Computed values

ωB97M-V//PBE0-D3(BJ) gives the gas-phase reaction Zr(OiPr)4 + NH3 → Zr(NH2)(OiPr)3 + iPrOH (remark: not checked against measurements; the saddle lies below the separated products; the barrier from the reactants' complex may be much higher) a single-step enthalpy barrier at 298 K from separated reactants of 37.3 kJ mol⁻¹, a single-step activation free energy from separated reactants at 298 K and 1 bar of 92 kJ mol⁻¹, a single-step activation free energy from separated reactants at 500 K and 1 bar of 129 kJ mol⁻¹ and a single-step activation free energy from separated reactants at 700 K and 1 bar of 165 kJ mol⁻¹.

r2SCAN+rVV10 on rescaled rev-vdW-DF2 geometries gives one C atom filling a monovacancy 4.6 Å beneath the Ru(10-10) surface (carbon relaxes away from the ideal site) (remark: the same calculation in rev-vdW-DF2 missed its lab check on pure metals) a ΔE_sub for C replacing Ru, with μ(C) = E(CH4, gas) − 2 E(H2, gas) and μ(Ru) = E(solid Ru) per atom of 4.82 eV.

ωB97M-V/SMD//B3LYP-D4 gives the first intermediate species in the mechanism by which HF2⁻ splits the Ge–O linkage of Ge(OH)2F–OGe(OH)3 (a molecular cluster model of GeO2) in water (3 further explicit waters, etchant at 1 mol/L, associative path; at this point: adduct) a Ge–O(leaving group) Wiberg bond index of 0.67, an IAO charge on the central Ge atom of 1.80 e and an IAO charge q(O) of the leaving atom of -0.92 e.

LC-ωPBE-D3(BJ)/SMD//B3LYP-D4 gives the reaction of H2O with Si(OH)2(NHSiH3)2 in water to give SiH3(NH2) and Si(OH)3(NHSiH3) (solutes in molecular (undissociated) form, 1 M in pure water, implicit solvation only) (remark: checked against only a few measurements) a Gibbs free energy of reaction at 25 °C of -30.7 kJ mol⁻¹.

r2SCAN meta-GGA gives C on O's site next to interstitial H in HfZrO4 (Pc) (polar orthorhombic phase, Hf and Zr in alternate (001) planes, charge -3, on the O site with 2 Hf at 2.13 to 2.25 Å and 2 Zr at 2.13 to 2.26 Å) a Hf Bader charge (one atom, 1.6 Å from the defect center) of 2.44 e, a Hf Bader charge (one atom, 2.0 Å from the defect center) of 2.52 e, an average partial charge from Bader analysis of 2 oxygen atoms 2.1 Å away from the defect center of -1.33 e, a Zr Bader charge (one atom, 2.3 Å from the defect center) of 2.50 e, an O Bader charge (one atom, 2.4 Å from the defect center) of -1.35 e and an O Bader charge (one atom, 2.9 Å from the defect center) of -1.34 e.

r2SCAN meta-GGA predicts that Si_Hf in the TiN(001)/m-HfO2(010)/TiN(001) stack with 3.7 excess O per nm² (in the m-HfO2 dielectric, 3.6 Å from the terminating plane of the electrode at interface 1, first shell of 6 O, density per area 9.4×10¹³ cm⁻²) (remark: one site in one model; includes a wider rearrangement of the stack; only its sign was checked against measurements) has a ΔSBH for electrons (positive = increase in effective work function) of -0.10 eV.

HSE06 at r2SCAN's lattice gives Si on Hf's site next to interstitial F in monoclinic HfO2 (P21/c) (charge -1, C1 symmetry, local vibrational mode: the 2nd highest of 4, mainly a stretch of O-Si) (remark: its lab check passed, but had no case like this) an ω_harm of 1047 cm-1.

transition-state theory on rev-vdW-DF2//r2SCAN+rVV10 gives the reaction O-[C4H12NSi]* + TiCl4 → O-TiCl3* + [C4H12NSi]Cl* at a full inhibitor layer of bis(dimethylamino)dimethylsilane (bound by SiMe2(NMe2)2 + H* → SiC4H12N* + C2H7N; 2.0 per nm²) on amorphous TiO2 surface with an OH density of 4.1 nm⁻² (10 Pa gas pressure, 1.46 nm² cell) (remark: not checked against measurements; one patch of a glass that a learned potential made; the product can fall back, so it assumes a further step that takes 1 s; with estimated vibrations) a log10 of the net rate per site in s⁻¹ at 150 °C, ignoring competing reactions of -10.7, a log10 of the net rate per site in s⁻¹ at 250 °C, ignoring competing reactions of -11.2 and a log10 of the net rate per site in s⁻¹ at 350 °C, ignoring competing reactions of -11.6.

HSE06 on r2SCAN geometries gives a Zn atom (neighbours O at 1.90, 1.93 and 1.98 Å; nearest metal Ga at 3.08 Å; 2.06 Å from the defect) at an O vacancy (charge +1; the missing O was bonded to 1 Ga and 3 Zn; nearest metals Ga at 1.6 Å, Zn at 2.0 Å, Zn at 2.1 Å, Zn at 2.3 Å and Zn at 3.3 Å) in amorphous indium gallium zinc oxide with an atomic ratio of In:Ga:Zn = 1:1:2 (remark: a learned potential made the glass; this form is never the stable one in HSE06) a spin-up minus spin-down s-electron count in the atomic PAW sphere of 0.008 electrons, a p-orbital spin population in the atom's PAW sphere of 0.017 electrons and a net spin of d character in the atom's projector augmented-wave sphere of 0.008 electrons.

r2SCAN+rVV10 predicts that layered hexagonal (held flat) Al0.83Sc0.17N with Gd on 16.7% of the cation sites (stress-free, one quasi-random Al32Sc8Gd8N48 cell) (remark: not checked against measurements) has a lattice constant a of 3.478 Å and a unit-cell dimension along the c axis of 4.464 Å.

r2SCAN meta-GGA predicts that an O atom (bonded to 1 In and 2 Ga; 2.89 Å from the defect) at an O vacancy (charge 0; the missing O was bonded to 4 Ga; nearest metals Ga at 1.8 Å, Ga at 2.1 Å, Ga at 2.3 Å, Ga at 2.3 Å and Ga at 3.2 Å) in amorphous oxide of In and Ga in the atomic ratio 1:2 (remark: such values missed their lab check; a learned potential made the glass) has a ¹⁷O quadrupole coupling constant (C_Q) of 6.09 MHz and an asymmetry parameter of the nuclear quadrupole interaction of 0.08.

ωB97M-V//ωB97X-D3(BJ) predicts that gaseous [ZnCl2]2 (name: zinc dichloride dimer) (remark: not checked against measurements) has an adiabatic IE of 11.12 eV, a vertical EA of 0.49 eV, an adiabatic electron affinity (AEA) for forming the rearranged anion of 1.91 eV and a vertical detachment energy (VDE) of the structurally rearranged anion of 3.60 eV.

one-shot HSE06 on r2SCAN+rVV10 orbitals and geometries gives an unsupported 5-cation-layer (111) slab cleaved from ferroelectric o-ZrO2 (Pca21) (polar c axis, 46 Å² surface cell with 1 H2O adsorbed per face and 1 H⁺ moved from the P+ face to the P− face) (remark: not checked against measurements; sensitive to the arrangement of H; the k-mesh can miss a band edge) an IE (positive polar face) of 7.29 eV, an IE of the P⁻ face of 7.26 eV, an E_vac − E_CBM at the positive polar face of 1.97 eV, an electron affinity (negative polarization face) of 1.95 eV and a computed Eg (counting any surface states) of 5.31 eV.

r2SCAN+rVV10//rev-vdW-DF2 gives the reaction Al(MeCp)I2* → Al(MeCp)I* + I* on Al/Sc-terminated Al3Sc(111) (remark: this method puts whole depositions too far uphill; an adsorbate has partly split) a ΔEr (each adsorbed species calculated separately) of -0.16 eV.

PBE0-D3(BJ) predicts that the gas-phase reaction GaHEt2 → GaEt2 + H has a reactant Ga-H distance to the leaving group of 1.568 Å, a cumulative Wiberg-Mayer bond order of the leaving ligand to the remaining fragment of 0.92, a relaxed stretching force constant of the bond being broken of 212 N/m, a Bader fragment charge of the leaving ligand before dissociation of -0.42 e and an electronic dissociation energy to frozen fragments of 337 kJ mol⁻¹.

transition-state theory on HSE06-D3(BJ)//r2SCAN+rVV10 predicts that the etch step (*Si)SiI3 → *SiI + SiI2(g) (SiI2 leaving) on Si(111), with one H on each top Si atom (1.15 nm² cell) (remark: r2SCAN+rVV10 missed its lab check on barriers) has a decadic logarithm of the rate coefficient in s⁻¹ for passage over the barrier at 25 °C of -12.5, a decadic logarithm of the rate coefficient in s⁻¹ for passage over the barrier at 250 °C of -1.6 and a decadic logarithm of the rate coefficient in s⁻¹ for passage over the barrier at 600 °C of 4.3.